At the LDA level, Sn2Si6C5Ge3 (P3m1) shows an average DOS within approximately ±0.4 eV of the Fermi level of 0.172 states/eV per atom.
According to SevenNet-l3i5 (machine-learned potential), CuAl2O2S2 (Imma) has a K0 of 101 GPa.
According to r²SCAN+rVV10, Ga2NP (P3m1) (+3% biaxial strain in the (0001) plane, other dimensions held) has a density of states at the Fermi level of 0.069 states/eV per atom.
According to PBEsol, CsLiO (Cmcm) has a reciprocal of the direction-averaged inverse hole effective mass of 3.129 m0, an isotropic shear modulus μ (Hill approximation) of 4.68 GPa, a Young's modulus (Voigt–Reuss–Hill average) of 13.10 GPa, a polycrystalline Poisson's ratio ν (Hill average) of 0.400 and a longitudinal sound velocity vl (polycrystalline) of 2.870 km s⁻¹.
According to revPBE, LuNi5 (P6/mmm) (-2.4% biaxial strain in the (11-20) plane) has an average DOS within approximately ±0.2 eV of the Fermi level of 1.070 states/eV per atom, a spin polarisation near the Fermi level of -9.72 % and a maximum site-projected spin moment of 0.282 μB.
When unstrained Ti (P63/mmc) is measured, the band gap is 0 eV (a metal, no gap). According to r2SCAN, α-Ti (P63/mmc) (-2.4% biaxial strain in the (10-10) plane) has a computed band gap Eg of 0.0 eV.
According to PBE, LuGa2AlO6 (Cm) (+1.5% biaxial strain in the (001) plane) has an average volume per atom of 12 A^3/atom.
According to PBEsol, Li3La (Fm-3m) has an average volume per atom of 25 A^3/atom.
At the PBEsol+D3(BJ) level, PbSnO2 (P4mm) shows a computed band gap Eg of 0.3 eV.
At the AM05 level, TaW2N3 (P-6m2) (remark: doubtful: it includes the strain energy of another functional's geometry) shows an enthalpy of formation of -0.7 eV/atom.
According to r2SCAN, Li5Mn3Si2O10 (P1) has a maximum site-projected spin moment of 4.440 μB.
At the r2SCAN level, Li3N (P6/mmm) (+1% uniaxial strain along [0001]) shows an E_strained − E_unstrained of 0.425 meV/atom and a tension-positive uniaxial stress of 1.453 GPa.